Calculated properties

Within r²SCAN on HSE06 geometries, an Ir dopant on a Si site in quartz (silica) [P3₂21] (charge +2, spin 1/2, about C2 symmetry, nucleus: O with 1 Si at 1.74 Å and 1 Ir at 1.80 Å, 1.8 Å from the atom with the most spin, mean of 2 alike) (remark: in a test radical the isotropic part was over 25% off the all-electron value) is found to have an isotropic ¹⁷O hyperfine coupling a of -17.2 MHz and an axial ¹⁷O hyperfine coupling b (A∥ = a + 2b) of -25.8 MHz.

A Cu dopant on a Hf site in monoclinic hafnia [P2₁/c] (charge -2, spin 1/2, about C1 symmetry, nucleus: O with 1 Cu at 1.93 Å and 2 Hf at 2.01 to 2.08 Å, 1.93 Å from the atom with the most spin) was studied in DFT-HSE06, where its isotropic ¹⁷O hyperfine coupling a equals -46.5 MHz, its axial ¹⁷O hyperfine coupling b (A∥ = a + 2b) equals -11.7 MHz, its quadrupole coupling eQVzz/h of ¹⁷O equals -2.16 MHz, its field-gradient asymmetry η equals 0.43, its net spin on the atom (in its Voronoi cell) equals 0.066 electrons and its net s spin on the atom (in its PAW sphere) equals 0.006 electrons.